Computed values

At the RPBE//r2SCAN+rVV10 level, the etch step *GaCl2 + *N + HF(g) + HF(g) → *GaCl2-F + *N-H + HF(g), where F is shared with Ga and Ga (HF splitting its H-F bond over GaCl2 and N, with a second HF as the proton's relay) on Cl-covered GaN(0001) having three Cl atoms for each four uppermost Ga (1.05 nm² slab cell) (remark: not checked against measurements; a better way to the gas may need less; other bonds change too; the polar slab has an unscreened field; the product isn't quite the equation's) shows an E<sub>des</sub>(product) of -0.38 eV.
At the HSE06-D3(BJ)//r2SCAN+rVV10 with a CCSD(T) cluster correction level, the etch step (*N)SiF3 + HF(g) → *NH + SiF4(g) (HF breaking the last Si-N back bond, with a neighbouring group of the surface as the proton's relay; once the site has reacted with 2 HF) on β-Si<sub>3</sub>N<sub>4</sub>(0001) surface with 6.0 OH groups and 6.0 NH groups per nm² (A<sub>cell</sub> = 1.50 nm²) (remark: not checked against measurements; a better way to the gas may need less; the surface is metastable, as it has a lower form) shows an E<sub>des</sub> of the gaseous product of 0.37 eV.
According to RPBE//r2SCAN+rVV10, the reaction O-H* + Ta(NtBu)(NMe2)3 → O-Ta(NtBu)(NMe2)2* + HNMe2 (first ligand exchange) on α-Al<sub>2</sub>O<sub>3</sub>(0001) hydroxylated to 15.3 bridging OH/nm² (A<sub>cell</sub> = 1.37 nm²) (remark: not checked against measurements; includes a rearrangement after desorption; other bonds change too) has a ΔE<sub>des</sub> (gaseous product) of -1.68 eV.
At the HSE06-D3(BJ)//r2SCAN+rVV10 with a ωB97M-V cluster correction level, the etch step (*O)3SiF + HF(g) + H2O(g) → (*O)2SiF2 + *OH + H2O(g) (HF breaking the Si-O back bond, with H2O as the proton's relay; biaxially strained by +2%) on low-cristobalite SiO<sub>2</sub>(101) carrying 4.9 single silanol (≡Si–OH) sites per nm² (A<sub>cell</sub> = 1.70 nm²) (remark: not checked against measurements; a better way to the gas may need less) shows an E<sub>des</sub> of the gaseous product of 0.57 eV.